First-principles data

A vacancy–hydrogen defect pair (V(Al)–Hᵢ) in theta-Al₂O₃ (charge 0, C1 symmetry, local vibrational mode: the only one, mainly a stretch of O-H) was studied in DFT (r2SCAN), where its anharmonic fundamental wavenumber without mode coupling equals 3538 cm-1, its ν_anh(0→2) equals 6895 cm-1, its anharmonic fundamental frequency with H replaced by D equals 2610 cm-1, its anharmonic H/D frequency ratio equals 1.355 and its anharmonic frequency shift relative to the harmonic value equals -4.7 %.